First-principles data

Formula & Case & Functional & Remark & Theoretical band gap E$_{g}$ (counting any defect levels) [eV] \\
\hline
wurtzite AlN with Zn on 8.33% of the cation sites and Si on 8.33% of the cation sites & (0001) film at -3% biaxial strain, one quasi-random Al40Zn4Si4N48 cell & r²SCAN+rVV10 & the same calculation in HSE06 missed its lab check & 4.01 \\